DFT results

single Bi atom on freestanding monolayer 1H-MoSe₂ with one Mo and its six coordinating Se atoms removed | HSE06+rVV10 on r2SCAN+rVV10 geometries (remark: the same calculation in r2SCAN+rVV10 missed its lab check; the empty opening is metastable) | maximum binding energy over all sites, relative to the free atom (positive = bound) 5.87 eV | ΔE_min (ref. adatom on pristine sheet) -5.47 eV